* BaCaZrHfO6 [F-43m]: LDA (remark: doubtful: it includes the strain energy of another functional's geometry) energy of mixing from Ba2ZrHfO6 and Ca2ZrHfO6 in the Fm-3m structure 6.329 meV/atom